InGa2 [No. 139] | WC | density of states within about 0.2 eV of the Fermi level 0.411 states/eV per atom | mean Fermi velocity 13.54 10⁵ m/s